Computed values

CuCdGaS$_{3}$ (Cc) (donors: 5, acceptors: 5, bias: 0.3) was studied in HSE06 with spin-orbit coupling, where its computed smallest vertical gap relative to the band gap E$_{g}$ equals 0.00 eV and its n-side electron DOS mass equals 0.20 m0.